Computed values

compound & symmetry & case & method & remark & specific surface energy [J m-2] \\
\hline
orthorhombic PbRb₂O₃ (110) & No. 62 & t_film = 7.9 Å & SCAN & doubtful: it includes the strain energy of another functional's geometry & 0.47 \\
BiTeS & C2/m & (001) surface, 5.6 Å film & DFT (PBEsol) & doubtful: the k-mesh, or the interpolation on it, may be too coarse & 0.22 \\
orthorhombic MoUC₂ (001) & No. 62 & t_film = 5.5 Å & LDA (VWN) & doubtful: it includes the strain energy of another functional's geometry & 3.43 \\
tetragonal Ti₅GeSb₂ (101) & No. 140 & t_film = 4.6 Å & DFT-LDA & doubtful: it includes the strain energy of another functional's geometry & 1.63 \\
orthorhombic Ba₂CdAsBi (110) & No. 36 & t_film = 4.6 Å & DFT-LDA & doubtful: it includes the strain energy of another functional's geometry & 0.68 \\
fluorite-type In₂Au (311) & - & t_film = 7.9 Å & HSE06 hybrid DFT & doubtful: it includes the strain energy of another functional's geometry & 0.78 \\
Sr2Cu & I4/mcm & (101) surface, 12.9 Å film & PET-MAD-S 1.6 (machine-learned potential) & - & 0.41 \\
orthorhombic TlLu₂F₇ (100) & No. 65 & t_film = 3.4 Å & r2SCAN meta-GGA & - & 0.57 \\
TiAl2 & Pmmn & (010) surface, 9.4 Å film & SevenNet-0 (machine-learned potential) & - & 1.20 \\
monoclinic Al₈Mo₃ (100) & No. 12 & t_film = 13.5 Å & HSEsol & doubtful: it includes the strain energy of another functional's geometry & 2.70 \\
Pt2AgGa2 & P4/mbm & (101) surface, 10.5 Å film & HSE06 hybrid DFT & doubtful: it includes the strain energy of another functional's geometry & 1.37 \\
orthorhombic ZnCa₃ (010) & No. 62 & t_film = 5.0 Å & vdW-DF-cx & doubtful: it includes the strain energy of another functional's geometry & 0.84 \\
In3Se & R-3m & (10-10) surface, 4.5 Å film & HISS & doubtful: it includes the strain energy of another functional's geometry & 0.34 \\
tetragonal Ti₂CO (110) & No. 141 & t_film = 4.5 Å & MACE-MPA-0 (machine-learned potential) & - & 2.90 \\
monoclinic SnPbSSe (010) & No. 11 & t_film = 4.2 Å & DFT (PBEsol) & - & 0.23 \\
CsAlCl4 & Pnma & (100) surface, 5.8 Å film & DFT (PBEsol) & - & 0.05 \\
rhombohedral Sn₆Cu₅Co (112̄0) & No. 148 & t_film = 3.5 Å & HSE03 & doubtful: it includes the strain energy of another functional's geometry & 0.76 \\
FePd4 & I4/m & (110) surface, 12.9 Å film & MEAM (force field) & - & 1.97 \\
tetragonal RbCsBr₂F₂ (100) & No. 107 & t_film = 6.2 Å & r2SCAN meta-GGA & - & 0.31 \\
monoclinic InZr₂ (001) & No. 12 & t_film = 20.7 Å & SOGGA & doubtful: it includes the strain energy of another functional's geometry & 1.70 \\
tetragonal Ni₂TbP₂ (100) & No. 139 & t_film = 5.7 Å & SevenNet-0 (machine-learned potential) & - & 1.22 \\
rhombohedral Al₂La₂Se (101̄1) & No. 166 & t_film = 14.9 Å & r2SCAN+D4 & doubtful: it includes the strain energy of another functional's geometry & 1.27 \\
barytocalcite CaBaC₂O₆ (010) & - & t_film = 5.2 Å & HISS & doubtful: it includes the strain energy of another functional's geometry & 0.79 \\
Sc3AuO6 & P-1 & (100) surface, 9.6 Å film & r2SCAN+D3(BJ) & - & 1.76 \\